DFT results

| compound | space group | case | method | remark | result |
|---|---|---|---|---|---|
| gaseous GeN | - | name: germanium mononitride | ωB97M-V//ωB97X-D3(BJ) | not checked against measurements | vertical ionization energy 9.54 eV; adiabatic ionization energy 9.19 eV |
| Ta(NMe2)5 adsorbed on hydroxylated α-Al2O3(0001), with 15.3 bridging OH per nm² | - | adsorbed as the whole molecule, 0.73 per square nanometre | r2SCAN+rVV10 | - | deformation energy of the surface 0.00 eV; deformation energy of the adsorbate 0.03 eV; interaction energy of the deformed adsorbate and surface -0.91 eV; nonlocal dispersion term of the adsorption energy -0.66 eV |
| the gas-phase reaction BBr3(thf) → BBr3 + THF | - | thf: tetrahydrofuran | r2SCAN-D4//PBE0-D3(BJ) | this method missed its lab check | bond dissociation enthalpy at 298 K 72.8 kJ/mol |
| SiF on Si-terminated Mo3Si(110) | - | - | rev-vdW-DF2 | this method missed its lab check | formation energy (against HF(g), SiH4(g) and H2(g)) -1.69 eV |
| Al(CH3)BrCl(a) → AlBrCl(a) + CH3(a) at the Al-terminated Al3Ti(110) surface | - | - | harmonic transition-state theory on optB88-vdW//rev-vdW-DF2 | the same calculation in rev-vdW-DF2 missed its lab check on barriers | log10 of the forward rate constant in s⁻¹ (200 °C) 8.5; log10 of the forward rate constant in s⁻¹ (300 °C) 9.1; log10 of the forward rate constant in s⁻¹ (400 °C) 9.6; log10 of the backward rate constant in s⁻¹ (300 °C, per site at unit coverages) 11.5; log10 of the reaction probability per collision from the gas (300 °C) 0.0 |
| amorphous In-Ga-Zn oxide (In:Ga:Zn = 1:2:1) | - | O atom (bonded to 2 In, 1 Ga and 1 Zn; 2.60 Å from the defect) at an O vacancy (charge 0; the missing O was bonded to 3 In and 1 Ga; nearest metals In at 1.3 Å, Ga at 2.0 Å, In at 2.4 Å, In at 2.5 Å and Zn at 3.1 Å) | LAK on r2SCAN geometries | such values missed their lab check; a learned potential made the glass | quadrupole coupling C_Q of ¹⁷O 1.20 MHz |
| CuCl2(001) | - | reaction Cu(CH3CN)2* + 2 Cl* → Cu vacancy + CuCl2(CH3CN)2(g) at a top Cu atom (originally bonded to 4 Cl), 1.67 nm² cell | rev-vdW-DF2//r2SCAN+rVV10 | not checked against measurements; a lower magnetic state may exist; a state may be metastable; its electronic state is in doubt | desorption energy of the etch product 2.57 eV |
| V_O in Ru(0001)/a-HfO2/Ru(0001) | - | 2.2 angstrom from the electrode's outer atomic plane at interface no. 1, bonding partners 3 Hf and 1 Ru, 10.5×10¹³ per square centimetre | HSE06 | one site in one model; run without spin | number of Bader electrons that the electrode gains from the defect 0.96 |
| adsorbed Mo(c-CCHCHCHCH)(CO)2(NO) on Mo(111) | - | - | rev-vdW-DF2 | this method missed its lab check | formation energy (against Mo(s), CH4(g), H2O(g), NH3(g) and H2(g)) 7.16 eV |
| polar Pca2₁ HfO2 containing Y on 6.25% of cation sites together with compensating O-site vacancies on 1.56% of O sites | - | (111) layer biaxially strained by +3%, one Hf30Y2O63 quasirandom cell, no configurational averaging | r2SCAN | not checked against measurements | lattice constant a 5.331 Å; lattice constant b 5.119 Å; lattice constant c 5.129 Å |
| oxygen-doped P6₃mc GaN with 2.08% substitution on the nitrogen sublattice (9.2×10²⁰ dopant atoms/cm³) | - | neutral dopants in a periodic supercell, undoped r2SCAN lattice parameters, without SOC | TASK on r2SCAN geometries | not checked against measurements | number of free electrons per dopant 1 |
| bond-breaking step that turns adsorbed HN(CH3)2 into adsorbed N(CH3)2 plus hydrogen adatom on Al/Ir-terminated IrAl(110) | - | - | optB88-vdW//rev-vdW-DF2 | the same calculation in rev-vdW-DF2 missed its lab check | activation barrier from the adsorbed reactant 0.96 eV; energy of the transition state relative to the gas-phase reactant -0.31 eV |
| amorphous In-Ga-Zn oxide (In:Ga:Zn = 4:2:3) | - | O atom (bonded to 1 In, 1 Ga and 1 Zn; 3.01 Å from the defect) at interstitial H (charge +1; as a hydroxyl; nearest metals Zn at 2.5 Å, Zn at 2.5 Å, In at 2.5 Å, Ga at 2.8 Å and Ga at 2.8 Å) | r2SCAN | not checked against measurements; a learned potential made the glass; without the cell's charged background, about 0.2 eV higher per unit of positive charge; with the core hole its sign may differ | initial-state O 1s binding-energy shift (relative to its element's mean in the defect-free film) 0.12 eV; initial-state O 1s binding-energy shift (relative to the same atom without the defect) 0.21 eV |
| gas-phase ion-pair formation e⁻ + AlMe(OH)2 → AlMe(OH)⁺ + OH⁻ + e⁻ | - | - | CCSD(T)//ωB97X-D3(BJ) | not checked against measurements | thermochemical threshold energy at 0 K 10.41 eV |
| the aqueous oxidation of the Si-H bond of Si(SiH3)3-H (a cluster model of silicon) by H2O2 | - | 3 further explicit waters, etchant at 1 mol/L, multistep oxidation | B3LYP-D4/C-PCM | this method missed its lab check | Gibbs energy rise at 25 °C (between the two points that set ωB97M-V's barrier) 145.9 kJ/mol |
| Bi⁻ formation from gaseous Bi(SiH3) by electron attachment with loss of neutral SiH3 | - | - | CCSD(T)//ωB97X-D3(BJ) | not checked against measurements | thermochemical threshold energy at 0 K 0.81 eV |
| the gas-phase dissociation OsO2F2 → OsOF2 + O | - | - | r2SCAN-D4//ωB97X-D3(BJ) | not checked against measurements | bond dissociation energy at 0 K 5.18 eV |
| InGaZnO4 | P2/m | Li on Zn's site next to interstitial H, Ga and Zn ordered in rows, charge +1, spin 1/2, about C1 symmetry, nucleus: In with 6 O at 2.14 to 2.29 Å and 1 H at 2.41 Å, 4.75 Å from the atom with the most spin | HSE06 | - | quadrupole coupling eQVzz/h of ¹¹⁵In 200 MHz; field-gradient asymmetry η 0.45; net spin on the atom (in its Voronoi cell) 0.000 electrons; net s spin on the atom (in its PAW sphere) -0.001 electrons; net d spin on the atom (in its PAW sphere) 0.001 electrons |
| the CsCl-type RhAl(110) / CsCl-type IrAl(110) junction | - | listed from the bottom up, strained by up to 0.3%, close-packed rows parallel | r2SCAN + Landauer transport | this method missed its lab check on sharp joins of pure metals; an idealized interface | specific resistance 1.77 fΩ m²; mean electron reflection probability (incident from the lower RhAl) 46.3 %; mean electron reflection probability (incident from the upper IrAl) 30.8 %; Landauer conductance per area 0.2181 ×10¹⁵ S/m² |
| a-WO3 with 4.1 OH/nm² (W native oxide model) | - | reaction O-H* + Ru(EtCp)2 → O-Ru(EtCp)* + EtCpH (Ru(EtCp)2 = bis(ethylcyclopentadienyl)ruthenium) at a full inhibitor layer of acetic acid (bound by AcOH + OH* → C2H3O2* + H2O; 3.4 per nm²), less one molecule per cell,, A = 1.46 nm², P = 10 Pa | transition-state theory on rev-vdW-DF2//r2SCAN+rVV10 | not checked against measurements; from a constrained structure, not a true saddle; its electronic state is in doubt; one patch of a glass that a learned potential made; the separated products may be too high; with estimated vibrations | log10 of the net rate per site in s⁻¹, ignoring competing reactions (150 °C) -9.3; log10 of the net rate per site in s⁻¹, ignoring competing reactions (250 °C) -7.6; log10 of the net rate per site in s⁻¹, ignoring competing reactions (350 °C) -6.6 |
| 4H-CSi | P6_3mc, hexagonal | Cr replacing Si, 4H polytype, 1×10²⁰ cm⁻³ neutral defects on hexagonal Si sites, 2 unpaired electrons each, orientational average | HSE06 (partly with r2SCAN force constants) + T-matrix and Boltzmann transport | the same calculation in r2SCAN missed its lab check; leaves out scattering by the defect's spin or reorientation; from a small supercell, whose images affect the defect strongly | lattice thermal conductivity at 200 K 476 W/(m K); lattice thermal conductivity at 400 K 186 W/(m K); lattice thermal conductivity at 600 K 121 W/(m K) |
| Ru(0001)-(2×2) with 0.25 ML of O in hcp sites | - | surface Ru atom (bonded to H and 9 Ru; 1.2 Å below the adsorbate-free surface's top heavy atom) beside intact adsorbed SiHMe3, at a coverage of 0.99/nm² | PBEsol ΔSCF on r2SCAN+rVV10 geometries | its lab check passed, but had no case like this; at best metastable, as a reacted form is lower | core-level Ru 3d5/2 binding energy (from the Fermi level, calibrated to one measured line) 279.67 eV; core-level Ru 3d5/2 binding-energy shift (relative to the substrate's own line) -0.33 eV |
| gaseous Fe(chd)(CO)2 | - | name: dicarbonyl(1,3-cyclohexadiene)iron | r2SCAN-D4//ωB97X-D3(BJ) | not checked against measurements; a ground state's spin is unsure | adiabatic ionization energy 6.55 eV; vertical electron affinity 1.29 eV |
| SnO2 (P42/mnm) heavily doped with Sb to 1.1×10²¹ cm⁻³ (4.17% substitution of Sn) | - | neutral dopants in a periodic supercell, undoped r2SCAN lattice parameters, without SOC | HSE06 on r2SCAN geometries | this method missed its lab check | calculated change in the band gap (undoped host with as many electrons in jellium) -0.113 eV; rise of the absorption edge (undoped host with as many electrons in jellium) 1.437 eV; optical effective mass (undoped host with as many electrons in jellium) 0.377 m_e; unscreened plasma energy (undoped host with as many electrons in jellium) 2.05 eV |